DFT-r2SCAN predicts that MgSc3GeN5 [Pm] has a volume of 12 A^3/atom.